DFT results

Zn2SnO4 in P4122, W on Sn's site by r²SCAN => distance from the W atom to its nearest neighbour, O (charge +2) 1.84 Å, displacement of the W atom from the lattice site (charge +2) 0.08 Å, distance from the W atom to its nearest neighbour, O (charge +1) 1.85 Å, displacement of the W atom from the lattice site (charge +1) 0.07 Å
monoclinic ZrO2 in P21/c, interstitial W by DD-RSH-CAM => distance from the W atom to its nearest neighbour, O (charge -2) 2.08 Å
distorted-rutile NbO2 in I41/a, W interstitial (W_i) by DD-RSH-CAM (remark: this charge state isn't settled) => distance from the W atom to its nearest neighbour, O (charge +4) 2.08 Å, distance from the W atom to its nearest neighbour, O (charge +2) 2.08 Å, distance from the W atom to its nearest neighbour, O (charge 0) 2.08 Å